Formula, Symmetry, System, Method, "Nearest-neighbour distance dNN of In (neighbour: Se), charge +1 [Å]", Magnitude of the In displacement from its lattice site for defect charge +1 [Å]
rock-salt PbSe, Fm-3m, In on Pb's site, DD-RSH-CAM, 2.78, 0.02